First-principles data

YAl2CNO (R-3m)
functional: PBEsol
remark: doubtful
mean electronic relative permittivity: 7.825
long-wavelength refractive index (mean over directions): 2.797

Zn2Hg2MgTe5 (R3m)
functional: PBE0-1/3
volume: 32.1 Å³/atom

NiPtNb2 (I4/mmm)
functional: PBEsol
phonon-limited resistivity at 300 K: 12.3 μΩ cm

GaCa3O (Pm-3m), ε_biax = +1.6% in the (001) plane
functional: r2SCAN+rVV10
remark: doubtful: the k-mesh, or the interpolation on it, may be too coarse
energy relative to the unstrained cell: 3.014 meV/atom
mean in-plane stress, positive in tension: 1.421 GPa

AlScPAs (P3m1)
functional: MACE-MPA-0 (machine-learned potential)
shear modulus (Hill average): 15.31 GPa
Young's modulus (Hill average): 42.64 GPa
elastic constant C11: 92.35 GPa
elastic constant C12: 49.27 GPa
elastic constant C13: 54.72 GPa
elastic constant C33: 93.40 GPa

PtIrW2 (Cmmm)
functional: HSE06
remark: doubtful
mean Fermi velocity: 6.354 10⁵ m/s

Al3CoCr2 (P4/mmm)
functional: HISS
remark: not the ground state; doubtful: it relaxed to a cell whose proportions differ from the given one's by over 8%
calculated band gap: 0.00 eV

LiH3S2 (C2/m)
functional: HSE06+D3
volume: 16.4 Å³/atom